DFT results

R3m InGaZnO4 with 25% of the Ga atoms replaced by W (3.1×10²¹ cm⁻³), layered Ga/Zn ordering, periodically repeated neutral impurities of C_s symmetry, r2SCAN lattice of the pure host crystal, spin-orbit coupling not included / TASK on r2SCAN geometries (remark: not checked against measurements; another form is close in energy, and other methods may prefer it; dopant states pin the Fermi level, so the carrier count is an estimate) / mean energy of the third-lowest majority-spin W d level in the conduction band (above the valence band edge) 4.10 eV / bottom of the third-lowest majority-spin W d level in the conduction band (above the valence band edge) 3.60 eV / top of the third-lowest majority-spin W d level in the conduction band (above the valence band edge) 4.42 eV / filling of the third-lowest majority-spin W d level in the conduction band 0.0 % / share on W of the third-lowest majority-spin W d level in the conduction band 62 %